First-principles data

[LDA on r2SCAN+rVV10 geometries] the 180° domain wall on (100) in polar orthorhombic (Pca21) HfO2, with the tetragonal pattern reversed and the polar layers in register (remark: not checked against measurements): DW energy = 258.6 mJ/m², domain-wall migration barrier for a one-step move of the whole wall, oxygen crossing the cation plane = 39.6 mJ/m²
[HSE06 on r2SCAN+rVV10 geometries] (010)-oriented 180° domain boundary in polar orthorhombic ZrO2, space group Pca2_1, tetragonal pattern retained, polar layers in registry, +2% biaxial strain perpendicular to the polar axis (remark: not checked against measurements): DW energy = 193.4 mJ/m², E_b for whole-wall migration by one step, oxygen staying within its cation tetrahedron = 31.6 mJ/m²
[r2SCAN+rVV10] (100)-oriented 180° domain boundary in polar orthorhombic Hf0.5Zr0.5O2, space group Pca2_1, with the tetragonal pattern reversed and the polar layers in register, cations ordered in planes that alternate along c, at +1% biaxial strain across the polar axis (remark: not checked against measurements): DW energy = 289.4 mJ/m², domain-wall migration barrier for a one-step move of the whole wall, oxygen crossing the cation plane = 31.1 mJ/m², field that removes the barrier for the whole wall to move at 0 K (with oxygen crossing the cation plane) = 1.8 MV/cm, change in polarization across the wall, with oxygen crossing the cation plane = 136.8 μC/cm², expansion normal to the domain wall = -7 pm